reaction Ir(C2H4)2(Cp)* → Ir(C2H4)2* + (Cp)* on Si-terminated IrSi(011) (axes b < a < c) | rev-vdW-DF2 (remark: this method missed its lab check; the barrier may be far too high, as the path may not begin at the reactant's lowest pose; DFT didn't follow the whole path) | activation barrier from the adsorbed reactant 0.85 eV | energy of the transition state relative to the gas-phase reactant -0.95 eV
CH3C(CH2)NCHCHNC(CH3)CH3(a) → CH3C(CH3)NCHCHN(a) + CH3CCH2(a) at the Al-terminated NiAl(100) surface | rev-vdW-DF2 (remark: this method missed its lab check; the barrier may be too low, as DFT didn't follow the whole path) | activation barrier from the adsorbed reactant 0.80 eV